Simulation summary

crystal	case	functional	remark	energy of the electron-impact ionisation cross-section maximum [eV]
gaseous HOBr	name: hypobromous acid	binary-encounter-Bethe (BEB) theory on G0W0 levels//ωB97X-D3(BJ)	not checked against measurements	75